[r²SCAN+U+rVV10] CoC8O4F4·4H2O (#2), (1 0 1) face, terminated by H (out of OH) over O (out of OH) and H, from the bulk band edges: ionization energy = 6.0 eV